DFT results

Task: estimate the LDA result for the point defect Bi_Co in C15 NbCo₂ (1/16 substitution).
Answer: density of states within about 0.4 eV of the Fermi energy 1.471 states/eV per atom

Task: estimate the r2SCAN result for a (110) film of MgSc3Ir2 (about 9 Å thick (on the ordered crystal's own axes)) (remark: doubtful).
Answer: density of states within about 0.2 eV of the Fermi energy 0.817 states/eV per atom